Simulation summary

When a full inhibitor layer of trimethylamine (bound by NMe3 → NMe3*) on amorphous Al2O3 film surface with an areal OH density of 7.2/nm² (1.11 nm² slab cell, inhibitor loading 0.9 molecules/nm²) is calculated with r²SCAN+rVV10 (remark: another form might fill its gaps; one patch of a glass that a learned potential made; the slab has a lower form; this layer may not form), the mean surface-adsorbate N-Al bond length is 2.10 Å, the mean Bader (QTAIM) charge of a molecule's largest adsorbed fragment is 0.02 e and the Δμz of the cell relative to the uninhibited surface, with z along the outward normal and positive meaning positive end outward is 0.36 e Å.